Crystal; Space group; Case; Theory; Mean density of states in a window of roughly ±0.4 eV centred on E_F [states/eV per atom]
tetragonal SrRhCoSi2; I-4m2, No. 119; V_Co[0], 25-atom simulation cell; LDA; 0.454